DFT results

[transition-state theory on rev-vdW-DF2//r²SCAN+rVV10 (no better than guessing on published processes)] amorphous WO3 surface (4.1 OH nm⁻²) representing the native oxide on W compared with the amorphous HfO2 surface (6.7 OH nm⁻²), initial uptake of tetrakis(tert-butoxo)hafnium with no inhibitor, p_precursor = 10 Pa (remark: this method missed its lab check on sticking probabilities; first steps on ideal surfaces, not a film's selectivity; one patch of a glass that a learned potential made; this approach missed its lab check on selectivity; uptake on oxidised W may be too high): decades of uptake selectivity, oxidised W over HfO2, at 150 °C = 0.0, decades of uptake selectivity, oxidised W over HfO2, at 250 °C = 0.0, decades of uptake selectivity, oxidised W over HfO2, at 350 °C = 0.2